First-principles data

* AgYS2 [C2/m]: PBEsol mh* (harmonic average over directions) 0.435 m0, G_VRH 22.67 GPa, polycrystalline Young's modulus (Hill) 60.17 GPa, Poisson's ratio (Voigt–Reuss–Hill average) 0.327, polycrystalline P-wave velocity 4.256 km/s
* Ca4SiGeO8 [Cmmm]: PBEsol (remark: doubtful) mh* (harmonic average over directions) 1.264 m0
* AlHg2AgS4 [Ama2]: r2SCAN+D3(BJ) mh* (harmonic average over directions) 0.319 m0
* ZnHgBe2S4 [Cm]: r2SCAN mh* (harmonic average over directions) 0.540 m0